According to r²SCAN, a neutral native Mg interstitial (Mg_{i}) in MgAg5Zn in No. 123 (28-site supercell) has a largest atomic shift in the host crystal of 0.139 Å. At the GGA-PBEsol level, ScFeGe in I4/mmm shows a transverse wave speed cT in a polycrystalline solid of 3.261 km/s and a Debye temperature (elastic) of 431.5 K.